First-principles data

formula, space group, case, functional, remark, result
TiPbO3(001) surface, P21/m, "terminated by O over O and Pb, from the bulk band edges", HSE06, -, CBM depth below vacuum 1.8 eV
BAs, -, "Ca migration by the interstitial mechanism, zinc-blende, charge +2", RPA+ on r2SCAN's orbitals, this method missed its lab check, migration energy barrier for 3D percolation 2.38 eV